crystal	space group	system	functional	wavenumber of the lowest-lying optical phonon at the Brillouin zone centre (negative if imaginary) [cm⁻¹]
Ni9InSb2	P-3m1	-	r2SCAN	97.39
scandium bismuth sulfide ScBiS₃	R3c, rhombohedral	+1.6% uniaxial strain along [1-100], other dimensions held	PBEsol	52.86